Computed values

compound  system  method  remark  result
gas-phase ligand exchange MoO2(acac)2 + BCl3 → MoO2(acac)Cl + BCl2OC(CH3)(CHC(CH3)(O))  acac: acetylacetonate  r²SCAN-D4//ωB97X-D3(BJ)  not checked against measurements; part of the path wasn't followed, so the barrier may be higher  activation enthalpy ΔH‡ at 298 K relative to separated reactants (singlet pathway) 30.5 kJ/mol
gas-phase ligand exchange CoCp2 + Al(CH3)3 → Co(CH3)Cp + Al(CH3)2Cp  -  r²SCAN-D4//ωB97X-D3(BJ) (ωB97X-V for some structures)  not checked against measurements; spin-contaminated  relative enthalpy of the transition state at 298 K, doublet path, step 2/2, versus separated reactants 51.7 kJ/mol
metathesis reaction IrCl(CO)₃ + SiH₂Cl₂ → IrH(CO)₃ + SiHCl₃ in the gas phase  -  CCSD(T)//ωB97X-D3(BJ)  not checked against measurements; its basis overbinds saddles with such heavy atoms, so the barrier is probably too low  H(TS) − ΣH(isolated starting reactants) at 298 K for step 2 of 2 on the singlet path 34.3 kJ/mol
the gas-phase ligand exchange PtF6 + SiH2Cl2 → PtClF5 + SiH2ClF  -  ωB97M-V//ωB97X-D3(BJ)  not checked against measurements; a lower saddle may exist; strong spin-orbit coupling is left out  enthalpy of the transition state at 298 K relative to the separated reactants for step 1 of 2 on the triplet pathway -82.6 kJ/mol